DFT results

## Sr7Zr8SnB16O48 [R-3, #148]
r2SCAN0 results
volume: 12.1 Å³/atom

## TaNbO4 [I41]
DFT-HSE06 results
calculated band gap: 1.28 eV

## TcCoSb2O6 (111) [C2/c, #15]
r2SCAN+U results
adsorption energy of H2O on a metal or metalloid ion: -1.05 eV
adsorption energy of CO on a metal or metalloid ion: -0.99 eV
adsorption energy of CO on a metal or metalloid ion less that of H2O: 0.06 eV

## AuCs4Cl3 [P4/mmm, #123]
evGW0 from r2SCAN results
least direct gap by evGW0: 5.00 eV

## BaCo2As2O8 [R-3, #148]
r2SCAN+U results
energy of formation: -1.86 eV/atom

## ScPd4Au4 [I4/mmm]
DFT-r2SCAN results
density: 14.18 g/cm³
energy above competing phases: -1 meV/atom
cohesive energy: 4.26 eV/atom
states at Fermi level: 0.36 per eV per atom

## Ag2CdSiSe4 [I-42m]
r2SCAN+rVV10 results
bulk modulus: 57 GPa

## AsSe2 [C2, #5]
r2SCAN+D4 results
energy of formation: -0.10 eV/atom